With PET-OMat-S (machine-learned potential), we obtain for beta-HGaO2 (Pmn21) (+2% biaxial strain in the (001) plane) an energy difference ΔE with respect to the unstrained lattice of 5.809 meV atom⁻¹ and an average in-plane stress (tensile positive) of 5.355 GPa.

Calculations on HfSnGe4Si2O16 (Cm) (-3% biaxial strain in the (100) plane, other dimensions held) with PET-OMAD-S (machine-learned potential) yield an energy difference ΔE with respect to the unstrained lattice of 38.23 meV atom⁻¹ and an average in-plane stress (tensile positive) of -22.63 GPa.

Calculations on Ru3IrO8 (Cmmm) (-2% biaxial strain in the (010) plane) with GFN1-xTB (tight binding) yield an energy difference ΔE with respect to the unstrained lattice of 8.518 meV atom⁻¹ and an average in-plane stress (tensile positive) of -6.151 GPa.

With MACE-MPA-0 (machine-learned potential), we obtain for MnTe (P63/mmc, no. 194) (sheared by +2.25% between the [0001] and [11-20] axes) an energy difference ΔE with respect to the unstrained lattice of 0.948 meV atom⁻¹ and a shear stress of 0.565 GPa.

With SevenNet-0 (machine-learned potential), we obtain for ordered SnSe0.75S0.25 (Pm-3m, no. 221) ((111) in-plane biaxial strain of +3.6%) an energy difference ΔE with respect to the unstrained lattice of 9.951 meV atom⁻¹ and an average in-plane stress (tensile positive) of 1.604 GPa.

Calculations on a nanosheet of SnGeSeTe (+1.6% uniaxial strain along the shortest lattice vector, other dimensions fixed) with DFT (LDA) yield an energy difference ΔE with respect to the unstrained lattice of 1.648 meV atom⁻¹ and a 2D uniaxial stress σ (positive in tension) of 1.425 N/m.

Calculations on cubic CsPbBr3 (Pm-3m) (+2% biaxial strain in the (111) plane, other dimensions held) with DFT-PBE (remark: doubtful) yield an energy difference ΔE with respect to the unstrained lattice of 3.963 meV atom⁻¹.

Calculations on W2MoO9 (Cmmm) (-4.5% biaxial strain in the (010) plane) with DFT (LDA) yield an energy difference ΔE with respect to the unstrained lattice of 109.1 meV atom⁻¹ and an average in-plane stress (tensile positive) of -28.64 GPa.

Calculations on BaHfGe2Cl (Cc, no. 9) (-1.2% strain applied along the [100] axis) with PET-MAD-S 1.6 (machine-learned potential) yield an energy difference ΔE with respect to the unstrained lattice of 0.759 meV atom⁻¹ and a σ_uniaxial (tensile > 0) of -0.755 GPa.

With DFT (LDA), we obtain for a nanosheet of As (+2% in-plane uniaxial strain perpendicular to the shortest lattice vector) an energy difference ΔE with respect to the unstrained lattice of 0.650 meV atom⁻¹ and a 2D uniaxial stress σ (positive in tension) of 0.273 N/m.

Calculations on GaInAsBi (P3m1, no. 156) ((11-20) in-plane biaxial strain of +1%) with DFT (LDA) yield an energy difference ΔE with respect to the unstrained lattice of 1.695 meV atom⁻¹ and an average in-plane stress (tensile positive) of 1.027 GPa.

With PBE+D3(BJ), we obtain for AgBiPCl (Pmn21, no. 31) (+1.5% strain applied along the [100] axis) an energy difference ΔE with respect to the unstrained lattice of 0.897 meV atom⁻¹ and a σ_uniaxial (tensile > 0) of 0.825 GPa.

Calculations on ordered Sc0.5Al0.5N (C2/m, no. 12) ((001) in-plane biaxial strain of +3%) with CHGNet 0.3.0 (machine-learned potential) yield an energy difference ΔE with respect to the unstrained lattice of 17.59 meV atom⁻¹ and an average in-plane stress (tensile positive) of 8.861 GPa.

With PET-OMAD-S (machine-learned potential), we obtain for La2IrAuSi2 (Imm2) (+3% uniaxial strain along [100]) an energy difference ΔE with respect to the unstrained lattice of 4.176 meV atom⁻¹ and a σ_uniaxial (tensile > 0) of 2.087 GPa.

Calculations on Li8HfO6 (R-3, no. 148) ((0001) in-plane biaxial strain of +1.6%) with LDA (VWN) (remark: doubtful: it includes the strain energy of another functional's geometry) yield an energy difference ΔE with respect to the unstrained lattice of 8.571 meV atom⁻¹.

With PET-OMAD-S (machine-learned potential), we obtain for In6Sb5N (P31m, no. 157) ((0001) in-plane biaxial strain of -1.2%) an energy difference ΔE with respect to the unstrained lattice of 2.574 meV atom⁻¹ and an average in-plane stress (tensile positive) of -1.166 GPa.

Calculations on InGa2AlAs4 (P-4m2, no. 115) (-2.4% strain applied along the [100] axis) with PW91 yield an energy difference ΔE with respect to the unstrained lattice of 4.522 meV atom⁻¹ and a σ_uniaxial (tensile > 0) of -2.391 GPa.

Calculations on AlB3N2P2 (P3m1, no. 156) (+2.4% (0001) biaxial strain, out-of-plane dimension fixed) with PBE+D3(BJ) (remark: doubtful) yield an energy difference ΔE with respect to the unstrained lattice of 20.44 meV atom⁻¹.

With MACE-MPA-0 (machine-learned potential), we obtain for Ni2GeSi (Pmc21) (+2.4% biaxial strain in the (001) plane) an energy difference ΔE with respect to the unstrained lattice of 8.024 meV atom⁻¹ and an average in-plane stress (tensile positive) of 4.030 GPa.

Calculations on HfNb3O8 (Immm, no. 71) ((010) in-plane biaxial strain of +1.2%) with MACE-MPA-0 (machine-learned potential) yield an energy difference ΔE with respect to the unstrained lattice of 4.742 meV atom⁻¹ and an average in-plane stress (tensile positive) of 5.017 GPa.

Calculations on NaNbS2 (P63/mmc, no. 194) ((11-20) in-plane biaxial strain of +1.5%) with CHGNet 0.3.0 (machine-learned potential) yield an energy difference ΔE with respect to the unstrained lattice of 1.895 meV atom⁻¹ and an average in-plane stress (tensile positive) of 1.068 GPa.

With DFT-PBE, we obtain for Mg5Zn2O7 (C2/m, no. 12) ((100) in-plane biaxial strain of -1.5%) an energy difference ΔE with respect to the unstrained lattice of 4.994 meV atom⁻¹ and an average in-plane stress (tensile positive) of -5.329 GPa.

Calculations on YGe2InTe5 (P3m1, no. 156) ((0001) in-plane biaxial strain of -1%) with rev-vdW-DF2 yield an energy difference ΔE with respect to the unstrained lattice of 1.589 meV atom⁻¹ and an average in-plane stress (tensile positive) of -0.814 GPa.

With PET-OMat-S (machine-learned potential), we obtain for HfZr2Nb2N5 (Immm) (+1% biaxial strain in the (001) plane) an energy difference ΔE with respect to the unstrained lattice of 3.007 meV atom⁻¹ and an average in-plane stress (tensile positive) of 4.144 GPa.